Calculated properties

## cubic BAs in F-43m, Ca on B's site
HSE06 results
shortest Ca–As bond length, q = +1: 2.45 Å
calcium displacement from the lattice site in the +1 charge state: 0.94 Å
shortest Ca–As bond length, q = 0: 2.48 Å
calcium displacement from the lattice site in the 0 charge state: 0.92 Å
shortest Ca–As bond length, q = -1: 2.45 Å
calcium displacement from the lattice site in the -1 charge state: 0.85 Å